Compound; System; Theory; Remark; Lower bound for the imaginary frequency ν‡ at the saddle point [1/cm]
α-cristobalite SiO2(101) surface with 4.9 single silanol groups/nm²; "reaction O-SnMe(NMe2)2* + NH3 → O-SnMe(NH2)(NMe2)* + HNMe2 (co-reactant's ligand exchange; following O-H* + SnMe(NMe2)3 → O-SnMe(NMe2)2* + HNMe2; the grafted Sn is bonded to one O of the surface), in-plane supercell area of 1.63 nm²"; r2SCAN+rVV10; so low a frequency is only rough; 135